Computed values

According to HSE06 hybrid DFT, Ca2RhAl3 [P63/mmc] (remark: doubtful: it includes the strain energy of another functional's geometry) has a formation energy per atom of -0.62 eV atom⁻¹. At the r2SCAN meta-GGA level, the (110) Hf2TaAu surface [P4/mmm] (4.7 Å film) shows a density of states within about 0.2 eV of the Fermi energy of 1.193 states/eV per atom. At the PBEsol+D3(BJ) level, Bi4STe2Se3 [Cm] shows a directional harmonic mean hole mass ⟨1/mh*⟩⁻¹ of 0.309 m0. At the DFT (PBEsol) level, the (11-20) BaHfAs2 surface [R-3m] (6.0 Å film) shows a density of states within about 0.2 eV of the Fermi energy of 0.655 states/eV per atom. According to TM, Bi substituting for Se (site 4 of 6) in TeSe3O [P1] (1 in 18) (remark: doubtful: it includes the strain energy of another functional's geometry) has a substitutional energy of 0.75 eV. According to r2SCAN+rVV10, Ti6IrPd [Pm-3] has a density of states within about 0.4 eV of the Fermi energy of 1.259 states/eV per atom. According to DFT (PBEsol), the (010) surface of NdSBr [P21/c] (10.5 Å film) has an electron affinity χ of 3.31 eV. At the MGGAC level, the (11-20) InSbTe2 surface [R3m] (4.3 Å film) shows an electron affinity χ of 3.78 eV. According to DFT (PBEsol), the (11-20) CoNi3Cu2 surface [P3m1] (3.7 Å film) has a WF of 4.55 eV. At the HSEsol level, the (100) surface plane of BaZnOS (barium zinc oxysulfide) [Pca21] (6.2 Å film) (remark: doubtful: differences from other cells or methods may come from unequal k-meshes, smearings or other settings) shows a calculated E_gap of 3.29 eV. In the lab, bulk BaZnOS (orthorhombic) shows a band gap of 3.9 eV. According to DFT (PBEsol), Sc4Au2CuGa [R-3m] has a density of states within about 0.4 eV of the Fermi energy of 0.807 states/eV per atom. According to HSE06 hybrid DFT, a V(Cd)^0 center in MgCd2SSe2 [Immm] (30-atom cell, from the pure elements) (remark: doubtful: it includes the strain energy of another functional's geometry) has an E_form of 3.40 eV.